DFT results

r2SCAN+rVV10 run on perovskite SrTiO3, (111) film clamped to the lattice of LaNiO3, space group C2/m (remark: not checked against measurements) finished: average bond length at the Sr sites = 2.699 Å, shortest nearest-neighbour bond length at Sr sites = 2.575 Å, effective coordination number of Sr = 11.3, max. Sr displacement from ideal site = 0.01 Å, average bond length at the Ti sites = 1.934 Å, shortest nearest-neighbour bond length at Ti sites = 1.929 Å